First-principles data

Formula  System  Method  La–As distance for the 3 nearest As atoms among the neighbors of La and of its initial site [Å]  Lanthanum–arsenic separation for the 4th closest As in the combined coordination environment of La and its unrelaxed site [Å]
ZB AsGa  La_Ga defect, charge q = 0, with off-site relaxation of La  DFT-r2SCAN  2.79  3.14